- hcp Rb: PBEsol computed E_gap 0.00 eV [experimental value: Rb (Im-3m): band gap 0 eV (a metal, no gap)]
- BaPdSe3 [P6_3/mmc]: revTPSS D(E) averaged from about 0.2 eV below to about 0.2 eV above E_F 0.274 states/eV per atom